{"formula": "CaMgO4", "sg": "P21/c", "case": "neutral Ca antisite on the Mg site, 24-atom cell, from the pure elements", "xc": "TPSS", "remark": "doubtful: it includes the strain energy of another functional's geometry", "formation enthalpy [eV]": -0.09}
{"formula": "potassium metastannate (K2SnO3)", "sg": "Pnma", "case": "neutral Sn monovacancy, 24-atom cell, from the pure elements", "xc": "SevenNet-0 (machine-learned potential)", "formation enthalpy [eV]": 7.83}
{"formula": "Be5Pd", "sg": "Cm", "case": "neutral C interstitial, under -0.5% of biaxial strain in the (110) plane, 36-atom cell, Pd-rich", "xc": "PBE", "formation enthalpy [eV]": 3.26}
{"formula": "CuSn3O4", "sg": "Pmm2", "case": "neutral Sn monovacancy (site 2 of 2), 32-atom cell, from the pure elements", "xc": "PBE", "remark": "doubtful: it includes the strain energy of another functional's geometry", "formation enthalpy [eV]": 2.63}
{"formula": "YCI", "case": "neutral I monovacancy in a sheet, 24-atom cell, from the pure elements", "xc": "PBEsol", "formation enthalpy [eV]": 2.79}
{"formula": "Mg5Hg3", "sg": "P63/mcm", "case": "neutral Hg-on-Mg antisite (8-fold site), 32-atom cell, Hg-rich", "xc": "SevenNet-0 (machine-learned potential)", "formation enthalpy [eV]": 0.14}
{"formula": "ecandrewsite (zinc metatitanate)", "case": "neutral Zn monovacancy, 40-atom cell, from the pure elements", "xc": "r2SCAN", "formation enthalpy [eV]": 6.55}
{"formula": "PbSnSTe", "sg": "R3m", "case": "neutral Sn-on-S antisite, 28-atom cell, from the pure elements", "xc": "r2SCAN", "remark": "doubtful: it includes the strain energy of another functional's geometry", "formation enthalpy [eV]": 2.04}
{"formula": "Pt2SSe2Te", "sg": "Pm", "case": "neutral H interstitial, 24-atom cell, from the pure elements", "xc": "PET-OMat-S (machine-learned potential)", "remark": "doubtful: it includes the strain energy of another functional's geometry", "formation enthalpy [eV]": 0.77}
{"formula": "diamond (carbon)", "case": "neutral H interstitial, 32-atom cell, from the pure elements", "xc": "PET-OMat-S+D3(BJ) (machine-learned potential)", "formation enthalpy [eV]": 3.40}
{"formula": "CuAl2-type Zr2Ni", "case": "neutral Ni monovacancy, 24-atom cell, Ni-rich", "xc": "PBE", "formation enthalpy [eV]": 1.96}
{"formula": "InGa2AsSb2", "sg": "P3m1", "case": "neutral Sb interstitial, 24-atom cell, from the pure elements", "xc": "PBEsol", "remark": "doubtful", "formation enthalpy [eV]": 2.67}